{"formula": "barium disilicide", "sg": "R3̄m, #166", "case": "Sr incorporated on the Ba sublattice, 1 in 8", "xc": "mBEEF", "density of states within about 0.4 eV of the Fermi energy [states/eV per atom]": 0.218}
{"formula": "ZnBeS₂", "sg": "Pmn2₁, #31", "xc": "DFT (PBEsol)", "remark": "without LO-TO splitting", "highest optical phonon frequency at Γ [cm-1]": 588}
{"formula": "Al₂Pd₅La", "sg": "I4/mmm, #139", "xc": "HSE06 hybrid DFT", "density of states within about 0.4 eV of the Fermi energy [states/eV per atom]": 0.240}
{"formula": "BaYSe2F", "sg": "P4/mmm", "case": "neutral Y vacancy, 30-atom cell, from the pure elements", "xc": "r2SCAN+D3(BJ)", "formation energy [eV]": 9.79}
{"formula": "MoTiS₂Se₂", "sg": "P3m1, #156", "case": "Br incorporated on the S sublattice (next to 3 Ti), 1 in 8", "xc": "PET-OMAD-S (machine-learned potential)", "remark": "doubtful: it includes the strain energy of another functional's geometry", "substitutional energy [eV]": -0.29}
{"formula": "Ir₅Cr(101̄0) surface", "sg": "P6̄2m, #189", "case": "12.2 Å film", "xc": "r2SCAN meta-GGA", "remark": "doubtful: the cells may be in different spin or electronic states, so their differences needn't come from the stated change", "density of states within about 0.2 eV of the Fermi energy [states/eV per atom]": 1.193}
{"formula": "In₂PtSc(001) surface", "sg": "Cmcm, #63", "case": "3.8 Å film", "xc": "PET-MAD-S 1.6 (machine-learned potential)", "surface formation energy [J/m²]": 1.26}
{"formula": "Cd₃SSe₂", "sg": "P6₃mc, #186", "xc": "PET-OMAD-S (machine-learned potential)", "ΔHf [eV atom⁻¹]": -0.58}
{"formula": "YTaO4", "sg": "Pmn21", "case": "neutral O vacancy (3-fold site), 24-atom cell, from the pure elements", "xc": "r2SCAN meta-GGA", "formation energy [eV]": 6.49}
{"formula": "LaHCl2", "sg": "R3m", "case": "neutral Cu interstitial, 28-atom cell", "xc": "PBEsol+D3(BJ)", "net spin magnetic moment per cell [μ_B]": 1, "largest atomic spin magnetic moment [μ_B]": 0.152}
{"formula": "ordered NbAs₀.₅P₀.₅", "sg": "Cm, #8", "xc": "DFT (PBEsol)", "ΔHf [eV atom⁻¹]": -0.92}
{"formula": "BaSeS", "sg": "Cmcm, #63", "xc": "PET-OMat-S+D3(BJ) (machine-learned potential)", "softest optical mode frequency at q = 0 (negative if unstable) [cm-1]": 11.58}
{"formula": "ordered PbS₀.₅Se₀.₂₅Te₀.₂₅(100) surface", "sg": "C2/m, #12", "case": "7.0 Å film", "xc": "HSE06@PBE", "ionization potential [eV]": 5.59}
{"formula": "ordered Ni₂BiSbAs₀.₅P₁.₅", "sg": "P1, #1", "xc": "HSE06 hybrid DFT", "remark": "doubtful: it includes the strain energy of another functional's geometry", "ΔHf [eV atom⁻¹]": -0.18}
{"formula": "Ti3AlC2", "sg": "P63/mmc", "case": "O substituting for C, 1 in 16", "xc": "DFT (PBEsol)", "density of states within about 0.4 eV of the Fermi energy [states/eV per atom]": 0.331}
{"formula": "ordered Al₀.₂Sc₀.₈N", "sg": "R3̄m, #166", "case": "Si incorporated on the N sublattice (site 1 of 3), 6.67% Si", "xc": "r2SCAN meta-GGA", "calculated largest energy gap near the Fermi level [eV]": 0.344, "calculated electronic gap between occupied and empty levels [eV]": 0.000}
{"formula": "tin sesquisulfide", "case": "neutral Sn-site vacancy (6-fold site) in a sheet, 30-atom cell", "xc": "WC", "remark": "doubtful", "E_vac − E_CBM [eV]": 4.50}
{"formula": "Sc₄YN₅(100) surface", "sg": "C2/m, #12", "case": "13.9 Å film", "xc": "r2SCAN meta-GGA", "calculated smallest direct gap [eV]": 0.579}
{"formula": "AlInO₃(100) surface", "sg": "Pnma, #62", "case": "5.2 Å film", "xc": "HISS+SOC", "ionization potential [eV]": 7.87}
{"formula": "Al₂Ca₃P₄", "sg": "C2/c, #15", "case": "Zn incorporated on the Al sublattice, 1 in 8", "xc": "DFT (PBEsol)", "substitutional energy [eV]": 1.32}
{"formula": "La₈Ge₅Bi", "sg": "I4̄, #82", "case": "Sn incorporated on the Ge sublattice (site 1 of 2), 1 in 10", "xc": "DFT-LDA", "remark": "doubtful: it includes the strain energy of another functional's geometry", "substitutional energy [eV]": 0.17}
{"formula": "hexagonal tungsten disilicide", "case": "La incorporated on the W sublattice, 1 in 9", "xc": "r2SCAN+rVV10", "substitutional energy [eV]": 4.31}
{"formula": "C54 TiSi2", "sg": "Fddd", "case": "V substituting for Ti, 1 in 12", "xc": "DFT (PBEsol)", "substitutional energy [eV]": 0.29}
{"formula": "Al₃Cu₃Ni₂", "sg": "P6̄2m, #189", "case": "Zn incorporated on the Al sublattice, 1 in 9", "xc": "HSE06 hybrid DFT", "substitutional energy [eV]": 0.84}
{"formula": "NiPd₄(101) surface", "sg": "I4/mmm, #139", "case": "8.1 Å film", "xc": "vdW-DF-cx", "density of states within about 0.2 eV of the Fermi energy [states/eV per atom]": 1.978, "electron spin polarization in an energy window around EF [%]": -40.52, "largest atomic spin magnetic moment [μ_B]": 0.920}
{"formula": "TaMnTe2", "case": "neutral Te vacancy (4-fold site) in a sheet, 32-atom cell, from the pure elements", "xc": "HSE06 hybrid DFT", "remark": "doubtful: it includes the strain energy of another functional's geometry", "formation energy [eV]": 1.94}
{"formula": "NiCu4", "sg": "I4/mmm", "case": "(101) surface, 5.0 Å film", "xc": "r2SCAN meta-GGA", "work function [eV]": 4.63}
{"formula": "ordered Sn₀.₄Ge₀.₆", "sg": "C2/m, #12", "case": "In incorporated on the Ge sublattice (site 2 of 3), 1 in 18", "xc": "HSE06 hybrid DFT", "density of states within about 0.4 eV of the Fermi energy [states/eV per atom]": 0.129}
{"formula": "HfGeSe", "sg": "P4/nmm, #129", "case": "Cl incorporated on the Se sublattice, 1 in 16", "xc": "r2SCAN+D3(BJ)", "remark": "doubtful", "substitutional energy [eV]": 0.48}
{"formula": "La₂CaSi₂", "sg": "P4/mbm, #127", "xc": "SG4", "density of states within about 0.4 eV of the Fermi energy [states/eV per atom]": 0.610}
{"formula": "La₃CaSe₄", "sg": "Pm3̄m, #221", "case": "neutral Se antisite on the Ca site, 32-atom cell, from the pure elements", "xc": "BEEF-vdW", "remark": "doubtful: it includes the strain energy of another functional's geometry", "formation energy [eV]": 0.96}
{"formula": "stannite HgCu₂GeS₄", "case": "Si incorporated on the Cu sublattice, 1 in 8", "xc": "DFT (PBEsol)", "lattice parameter a [Å]": 5.431, "unit cell dimension c [Å]": 10.77, "mean distance between the dopant and its 4 nearest neighbours [Å]": 2.409, "lattice volume change on a per-atom basis [%]": 1.817}